First-principles data

According to PBEsol, BiInS3 in P21/m (+0.8% biaxial strain in the (010) plane) has a lowest q = 0 optical phonon frequency ν_opt (minus sign if imaginary) of 40.71 cm^-1, a direction-averaged optical dielectric constant of 10.10 and a polarization-averaged long-wavelength refractive index of 3.178.
At the r2SCAN level, Au2AgGa in I4/mmm shows a lowest q = 0 optical phonon frequency ν_opt (minus sign if imaginary) of 52.27 cm^-1.
At the PET-OMAD-S (machine-learned potential) level, YGa6AlN8 in P-42m shows a lowest q = 0 optical phonon frequency ν_opt (minus sign if imaginary) of 112.4 cm^-1, a Tr(κ_L)/3 at room temperature of 39.59 W m⁻¹ K⁻¹, a κ_L perpendicular to c at room temperature of 44.75 W m⁻¹ K⁻¹, a c-axis component of the lattice thermal conductivity tensor at room temperature of 29.26 W m⁻¹ K⁻¹ and an isotopically pure lattice thermal conductivity κ_pure at room temperature, averaged over x, y and z of 41.29 W m⁻¹ K⁻¹.
At the LDA level, La2AsTe in P4/mmm shows a lowest q = 0 optical phonon frequency ν_opt (minus sign if imaginary) of 64.05 cm^-1.
According to SevenNet-l3i5 (machine-learned potential), Ga3AlNAs3 in P3m1 has a lowest q = 0 optical phonon frequency ν_opt (minus sign if imaginary) of 39.89 cm^-1.
According to PBEsol, AgLa2Y in I-4m2 (on the lattice of MgLa2Y) has a lowest q = 0 optical phonon frequency ν_opt (minus sign if imaginary) of -26.97 cm^-1.
At the HSE06 level, PdNiF6 in R-3 (+0.75% shear strain between [0001] and [11-20]) shows a lowest q = 0 optical phonon frequency ν_opt (minus sign if imaginary) of 138.1 cm^-1.
According to PET-OMat-S (machine-learned potential), Ta2VCrCo2 in C2/m has a lowest q = 0 optical phonon frequency ν_opt (minus sign if imaginary) of 89.57 cm^-1.
According to r2SCAN, L12 TiCo3 in Pm-3m (-3.6% biaxial strain in the (111) plane, other dimensions held) (remark: doubtful) has a lowest q = 0 optical phonon frequency ν_opt (minus sign if imaginary) of 206.7 cm^-1.
According to r2SCAN, Zr5Co in P4/mmm has a lowest q = 0 optical phonon frequency ν_opt (minus sign if imaginary) of 57.23 cm^-1.
At the PBEsol level, Na2YBiO4 in P2/m shows a lowest q = 0 optical phonon frequency ν_opt (minus sign if imaginary) of 69.55 cm^-1, a direction-averaged optical dielectric constant of 4.534 and a polarization-averaged long-wavelength refractive index of 2.129.
At the HSE06 level, Al4SiC4 in P63mc shows a lowest q = 0 optical phonon frequency ν_opt (minus sign if imaginary) of 84.67 cm^-1.